First-principles data

CH2N4 (P1) was studied in LDA, where its lowest zone-center optical phonon frequency (negative if imaginary) equals 146.4 cm-1.
Within PET-OMat-S (machine-learned potential), CaCo3ZnAl (P2/m) is found to have a lowest zone-center optical phonon frequency (negative if imaginary) of 125.9 cm-1.
Within PBEsol+D3, CdZn2SeTe2 (P3m1) is found to have a calculated band gap of 0.2 eV.
Within N12, Rh5Pb3 (Cmmm) is found to have a density of electronic states g(E) within roughly 0.2 eV on either side of the Fermi level of 0.652 states/eV per atom.
WTlOI2Br2 (C2/m) was studied in r²SCAN+rVV10, where its mean atomic volume equals 29 Å³/atom.
Within HSE06, KRbAuBr3I (Pm) is found to have a lowest zone-center optical phonon frequency (negative if imaginary) of 35.97 cm-1.
Within r2SCAN, FeTeSe (Pmn21) is found to have a lowest zone-center optical phonon frequency (negative if imaginary) of 125.3 cm-1, a κl,avg (300 K) of 16.32 W/(m·K) and a mean κ_lat of the monoisotopic crystal at T = 300 K of 17.86 W/(m·K).
cadmium selenide (P42/mnm) was studied in PBE0, where its calculated min. direct gap equals 2.323 eV. Experiment gives CdSe (α, P63mc) a band gap of 1.74 eV (298 K).